{"formula": "K3U2VTe6 (potassium uranium vanadium telluride)", "sg": "C2/m", "xc": "r2SCAN+rVV10 shifted to the HSE06 gap", "E_onset (direct absorption, α = 10/μm) [eV]": 0.81}
{"formula": "Nb-Co-Ir compound Nb2Co3Ir3", "sg": "Amm2", "xc": "r2SCAN + spin-orbit coupling", "magneto-crystalline anisotropy energy density K_MCA [MJ/m³]": 1.45, "magnetic anisotropy ΔE [meV per magnetic atom]": 0.33}
{"formula": "TlBiS2", "sg": "R-3m", "case": "S vacancy", "xc": "DD-RSH-CAM", "remark": "further charges may be stable", "charge-state transition level (0/2+) referenced to the VBM [eV]": 0.56, "charge-state transition level (0/2+) under the CBM [eV]": 0.11}
{"formula": "Mg2CrNb2O8 (magnesium chromium niobium oxide)", "sg": "C2/c", "xc": "r2SCAN + spin-orbit coupling", "m_L(Cr) with the spin axis along [−0.34 0 1] [μ_B]": -0.031, "m_L(Nb) with the spin axis along [−0.34 0 1] [μ_B]": -0.002, "m_orb(Nb) for M ∥ b [μ_B]": -0.002}
{"formula": "PdPt2Al2", "sg": "P4/mbm", "xc": "DFT (r2SCAN)", "main component V_zz of the EFG tensor at Pt [×10²¹ V/m²]": -7.16, "EFG asymmetry parameter η at the Pt site": 0.55}
{"formula": "SrAuScSe3", "sg": "C2/m", "case": "197Au Mössbauer spectrum", "xc": "DFT (r2SCAN)", "quadrupolar splitting for Au [mm/s]": 1.20, "main component V_zz of the EFG tensor at Au [×10²¹ V/m²]": 11.2, "EFG asymmetry parameter η at the Au site": 0.31}
{"formula": "orthorhombic BiInO3(010) on top of orthorhombic PbZrO3(100)", "xc": "r2SCAN+rVV10 with HSE06 band edges", "CBO (film − the substrate) [eV]": -0.96}
{"formula": "NaEuIrH6 (sodium europium iridium hydride)", "sg": "F-43m", "xc": "r2SCAN+U", "T_Curie [K]": 4.4, "mean-field critical temperature [K]": 5.6, "paramagnetic Curie temperature θ_p [K]": 5.6, "total magnon bandwidth W_mag [meV]": 0.57, "quadratic spin-wave dispersion coefficient [meV Å²]": 1.8, "exchange stiffness [pJ/m]": 0.05}
{"formula": "GeVO4", "sg": "I-4", "case": "at 300 K", "xc": "r2SCAN+U", "κ_L along a [W/m·K]": 6.3, "phonon thermal conductivity along b [W/m·K]": 6.3, "phonon thermal conductivity parallel to c [W/m·K]": 4.2}
{"formula": "Mg2Ir2P (magnesium iridium phosphide)", "sg": "P4/mbm", "xc": "DFT (r2SCAN)", "magnitude of e²qQ/h at the Ir site [MHz]": 266, "position of the highest-frequency peak in the iridium NQR spectrum [MHz]": 140}
{"formula": "Ta2IrS6 (tantalum iridium sulfide)", "sg": "C2/m", "case": "193Ir Mössbauer parameters", "xc": "r2SCAN+rVV10", "quadrupolar splitting for Ir [mm/s]": 6.13, "main component V_zz of the EFG tensor at Ir [×10²¹ V/m²]": 38.4, "EFG asymmetry parameter η at the Ir site": 0.45}
{"formula": "HfVF6 (hafnium vanadium fluoride)", "sg": "Fm-3m", "xc": "r2SCAN + spin-orbit coupling", "magneto-crystalline anisotropy energy density K_MCA [MJ/m³]": -0.014, "magnetic anisotropy ΔE [meV per magnetic atom]": -0.012}